DFT results

Calculations on VFeTe₂ [Pmna] with r2SCAN+rVV10 (remark: the magnetic order is undecided) yield a magnetic moment of 0.00 μB per atom.
With r2SCAN+rVV10, we obtain for SnNi₂(101̄2) surface [P6₃/mmc] (non-spin-polarized) a work function of 4.48 eV.
Calculations on Ba₄O₃ [R3̄m] with rev-vdW-DF2 yield a volume of 25.7 Å³ per atom.
With r2SCAN+rVV10, we obtain for ordered HgTe₀.₅S₀.₅ [R3m] a magnetic moment of 0.00 μB per atom.
With hybrid DFT (HSE06), we obtain for CdBaO₂ [Pnma] a calculated least direct gap of 2.36 eV and a calculated band gap with spin-orbit coupling of 2.25 eV.
With RPA on RPBE's orbitals, for r2SCAN's lowest face, we obtain for Al₄AuRu₃ [P4/mmm] a surface energy by the RPA of 1.62 J/m².
With r2SCAN+rVV10, we obtain for OsCd₈Hg₃Te₁₂ [P1] a formation energy of -0.25 eV per atom.
With DFT (r2SCAN), we obtain for Li₂Se₂ [P1̄] (remark: no self-trapped carrier was found) an electron self-trapping energy of 0.00 eV and a self-trapping energy of an electron on a metal or metalloid of 0.00 eV.
Calculations on Chevrel-phase Mo₆AgS₈(101̄1) surface with DFT (r2SCAN) yield an adsorption energy of whole CH4 in r2SCAN of -0.25 eV.
Calculations on Cu₃Ho₃Sb₄ [I4̄3d] with DFT (r2SCAN) yield a density of 9.05 g/cm³ and an energy above competing phases of -5 meV/atom.
With DFT (r2SCAN), we obtain for Pd₄₀IrMg₈Sb₇ [I4/mmm] a density of 9.71 g/cm³, an energy above competing phases of 47 meV/atom, a cohesive energy of 4.05 eV/atom and a states at Fermi level of 0.40 per eV per atom.
Calculations on NiAsO3 [P-31m] with r2SCAN+U, with HSE06's ε∞ yield a static dielectric constant of 8.2.
With DFT (r2SCAN), we obtain for Ca₅Ge₃ [I4/mcm] a mean energy of a set of vacancies of 1.30 eV.
With a learned potential, we obtain for Cu₃PbS₄ [I4̄2m] a height above the crystal of the lowest other structure that a search finds, as a learned potential, and not DFT, relaxes both of -26 meV per atom.
With DD-r2SCANH with spin-orbit coupling, we obtain for YSiSe₃ [P2₁/c] an excess of the least direct gap over the band gap by DD-r2SCANH of 0.15 eV.
With DFT (r2SCAN), we obtain for AuGaS2 [P3m1] a volume of 18.7 Å³ per atom.